SiClBr<sub>2</sub>⁺ + F + 2e⁻ channel in electron ionization of gaseous SiFClBr<sub>2</sub>; r2SCAN-D4//ωB97X-D3(BJ) (remark: not checked against measurements); reaction threshold energy from thermochemistry at 0 K 14.08 eV
dissociative electron attachment to gas-phase MoF<sub>5</sub>(OH) producing MoF<sub>5</sub>⁻ and OH; r2SCAN-D4//ωB97X-D3(BJ) (remark: not checked against measurements); reaction threshold energy from thermochemistry at 0 K 0.29 eV
gas-phase ion-pair formation e⁻ + SiMe3(iBu) → SiMe2(iBu)⁺ + CH3⁻ + e⁻; ωB97M-V//ωB97X-D3(BJ) (remark: not checked against measurements); reaction threshold energy from thermochemistry at 0 K 9.73 eV
WOS⁺ + S + 2e⁻ channel in electron ionization of gaseous WOS<sub>2</sub>; r2SCAN-D4//ωB97X-D3(BJ) (remark: not checked against measurements); reaction threshold energy from thermochemistry at 0 K 13.12 eV
gas-phase dissociative ionization e⁻ + ZnEt(iPr) → ZnEt + iPr⁺ + 2 e⁻; r2SCAN-D4//ωB97X-D3(BJ) (remark: not checked against measurements); reaction threshold energy from thermochemistry at 0 K 9.75 eV
gas-phase dissociative electron attachment e⁻ + HfCl3(OEt) → HfCl3⁻ + OEt; ωB97M-V//ωB97X-D3(BJ) (remark: not checked against measurements; a structure keeps a stray imaginary mode); reaction threshold energy from thermochemistry at 0 K 4.00 eV
the gas-phase dissociative ionization e⁻ + CH3F → CH3⁺ + F + 2 e⁻; B2GP-PLYP-D3(BJ)//ωB97X-D3(BJ) (remark: this method's mean absolute error is over its lab check's limit); reaction threshold energy from thermochemistry at 0 K 14.39 eV
gas-phase dissociative electron attachment e⁻ + SiH2(OMe) → SiH2⁻ + OCH3; B2GP-PLYP-D3(BJ)//ωB97X-D3(BJ) (remark: not checked against measurements); reaction threshold energy from thermochemistry at 0 K 2.78 eV